DFT results

Within PBEsol, Cs2SiTe3 (C2/m) is found to have a theoretical energy gap of 1.01 eV.

Within PBEsol, Al2VTi (I4/mmm) is found to have a formation energy of -0.30 eV atom⁻¹.

Within HSE06, LuOI (lutetium oxyiodide) (P4/nmm) is found to have a theoretical energy gap of 4.20 eV.

ZnI2 (I41/acd) was studied in r2SCAN+rVV10, where its shear modulus μ equals 8 GPa and its Young's modulus equals 20 GPa.

ZrSb3 (P21/m) was studied in r2SCAN+D3, where its magnetization M equals 0.00 μB per atom.

The (11-20) surface of Zr4Mn3Fe3Co2 (R-3m) was studied in r²SCAN, where its γ_surf equals 2.22 J/m2.

Zr5Ca2O12 (P-1) was studied in r²SCAN, where its formation energy equals -3.65 eV atom⁻¹.

Hf3NiS6 (R3) was studied in r²SCAN, where its B0 equals 64 GPa.

The (001) face of Hf3GeO8 (I-42m) was studied in r²SCAN, where its r2SCAN energy change on adsorption of H2 without dissociation equals -0.11 eV.

Within r²SCAN, Zn2GeSiP4 (I-4) is found to have a volume of 19.4 Å³/atom.

Within the study of a defect (r2SCAN, against HSE06's band edges), a substitutional boron impurity at the silicon site in Sr2Si5N8 (Pmn21) is found to have a formation energy of the defect with the Fermi level at mid-gap, under growth conditions that favour it of 1.38 eV.

Within r²SCAN, the neutral nickel vacancy in Pd3Ni2 (C2/c) (nickel-rich environment) is found to have a formation energy E_f of 1.08 eV.

Within SCAN, MoNaO3 (Cmcm) is found to have a volume of 12.0 Å³/atom.

Within vdW-DF3-opt2, B2S3 (boron sulfide) (Cm) is found to have a magnetization M of 0.00 μB per atom.

Within r²SCAN, interstitial helium in GaBiO4 (Cmmm) is found to have a binding energy for single-He insertion of -1.56 eV, a change in cell volume induced by one extra helium atom of 2.3 Å3 and a change in the cell's net magnetic moment due to a single helium interstitial of 0.00 μ_B.

AlScMgSe4 (Imma) was studied in r²SCAN, where its shear modulus μ equals 33 GPa and its Young's modulus equals 86 GPa.